a-InGaZnO4 model prepared by cooling at 3 K/ps, Zn atom (bonded to 4 O; 3.24 Å from the defect) at an O vacancy holding one H (charge -1; as H on metal; the missing O was bonded to 2 In and 1 Ga; nearest metals Ga at 1.5 Å, In at 1.8 Å, In at 2.3 Å, Zn at 3.1 Å and Zn at 3.2 Å) by r²SCAN (remark: not checked against measurements; a learned potential made the glass; it may ionize in a larger cell; metals trap two of the electrons, and in HSE06 such forms are almost never as stable as charge +1; without the cell's charged background, about 0.2 eV higher per unit of positive charge; with the core hole its sign may differ) => initial-state Zn 1s core-level binding energy shift relative to the Zn average in the defect-free film 0.10 eV, Zn 1s binding energy shift without final-state effects, relative to the same atom in the absence of the defect -0.14 eV
methylated amorphous SiO2 model of SiOCH (2.8 × 10¹⁴ Si-CH3/cm², 1.4 × 10¹⁴ OH/cm²) following chemisorption by O-H* + MoCl5 → O-MoCl4* + HCl, H2 adsorbed, 1.45 nm² periodic slab model by r2SCAN+rVV10 (remark: one patch of a glass that a learned potential made; the reference surface relaxed to a lower form; the slab may have a lower form) => shortest distance from the molecule's H to the surface's Cl 3.24 Å, net Bader charge of the adsorbed molecule 0.00 e